Computed values

crystal; symmetry; system; theory; electron work function [eV]
Ag2CuAl2; Imm2; (010) surface, 5.6 Å film; DFT (PBEsol); 4.30